Simulation summary

Within transition-state theory on ωB97M-V//r2SCAN+rVV10, the reaction O-H* + HfCl4 → O-HfCl3* + HCl at a full inhibitor layer of CF3C2H4SH (bound by CF3C2H4SH + OH* → C3H4SF3* + H2O; 3.3 per nm²), less one molecule per cell, on amorphous HfO2 with 6.7 OH per nm² (1.19 nm² cell, gas at 10 Pa) (remark: not checked against measurements; one patch of a glass that a learned potential made; with estimated vibrations) is found to have an Arrhenius activation energy for reaction from the adsorbed state (250 °C) of 0.95 eV, a log10 of the rate constant from the adsorbed state in s⁻¹ at 250 °C of 3.9, a log10 of the reverse rate constant in s⁻¹ at 250 °C of 10.6, an Arrhenius-form activation energy for release of the gaseous product from the surface at 250 °C of 0.18 eV, a base-10 logarithm of the product desorption rate constant in s⁻¹ at 250 °C of 12.5 and a log10 of the reactive sticking probability at 250 °C of 0.0.